First-principles data

DFT-r2SCAN run on As vacancy in the interfacial region between Al₂O₃ and the In-terminated InAs(001) substrate, 2.0 Å from interface 1 toward the InAs bulk, top cation-terminated (001) InAs/Al₂O₃ boundary, bonds to 4 In (remark: one site in one model; one charge is only metastable; a nearby site is lower; a lower state of another sort isn't counted; includes a wider rearrangement of the stack; the defect moves or rebonds away from this site; not converged with the cell's size; a charge may be bound only by the small cell; the same calculation in HSE06 missed its lab check) finished: E_t − E_v (+1/0), InAs = 0.86 eV
DFT-r2SCAN run on V_In near the HfO₂/In-terminated InAs(001) interface, InAs side of interface 2 between the lower cation-terminated InAs(001) surface and HfO₂, depth 0.2 Å, site bonded to 2 As and 3 O (remark: one site in one model; one charge is only metastable; includes a wider rearrangement of the stack; the carrier is trapped on other atoms nearby; the defect moves or rebonds away from this site; not converged with the cell's size; the same calculation in HSE06 missed its lab check) finished: E_t − E_v (+1/0), InAs = 0.96 eV, E_t − E_v (0/-1), InAs = -0.67 eV